Calculated properties

| Compound | Case | Theory | Remark | Result |
|---|---|---|---|---|
| (100)-oriented tetragonal ZrO$_{2}$ film (P42/nmc) sandwiched between short-circuited titanium-terminated TiN(111) electrodes | 8 cation planes thick, clamped to the polar phase's lattice, pseudocubic indices, fourfold axis in the plane along the polar phase's long axis, rock-salt TiN strained to fit the film, abrupt single-domain model | PBEsol on r2SCAN+rVV10 geometries | not checked against measurements | change in the capacitor's total energy on going from the polar film to this phase 4 meV per formula unit |
| free pair of neutral strontium and zirconium atoms | lowest electronic state found | scalar-relativistic r2SCAN | - | highest occupied molecular orbital (HOMO) energy at r = 0.3 Å -4.46 eV; highest occupied molecular orbital (HOMO) energy at r = 0.35 Å -4.41 eV; highest occupied molecular orbital (HOMO) energy at r = 0.4 Å -4.66 eV; highest occupied molecular orbital (HOMO) energy at r = 0.45 Å -5.51 eV; highest occupied molecular orbital (HOMO) energy at r = 0.5 Å -4.52 eV; highest occupied molecular orbital (HOMO) energy at r = 0.6 Å -4.55 eV |